Computed values

compound & space group & system & functional & remark & computed band gap [eV] & experimental value \\
\hline
Hf4ZrCN4 & Imm2 & biaxially strained by -2.4% in the (001) plane, cell otherwise fixed & LAK & - & 0.00 & - \\
ScTaO4 & P-4m2 & at a pressure of 8 GPa & GW (G0W0@PBE) & - & 3.80 & - \\
Re2Se3Te & P-3m1 & - & optB86b-vdW & - & 0.00 & - \\
ScBiO2Te & I4mm & - & DFT-PBEsol & - & 0.63 & - \\
AlTaO4 & C2/m & (001) in-plane biaxial strain of -3.6% & PBE0@PBE & - & 6.75 & - \\
AlGaAs2 & Ima2 & - & PBE0@PBE & - & 2.07 & - \\
Al4P3As & Amm2 & - & GW (G0W0@PBE) & - & 2.08 & - \\
HgGa2S4 & I-4 & cell parameters taken from HgGa2Se4 & HSE06@PBE & - & 2.15 & unstrained HgGa2S4 (I-4): band gap = 2.79 eV (indirect) \\
Hf3Ti5Si8 & Pmm2 & - & DFT (LDA) & - & 0.00 & - \\
Mg3Al4 & C2/m & - & DFT-r2SCAN & - & 0.00 & - \\
Cu2Se & R-3m & - & GW (G0W0@PBE) & - & 0.33 & Cu2Se (phase not stated): band gap = 1.4 eV (300 K, indirect) \\
Sn3PtS8 & P-3m1 & cell parameters taken from Sn3PtSe8 & DFT (LDA) & doubtful: the gap is so narrow that the bands may be crossed or inverted & 0.11 & - \\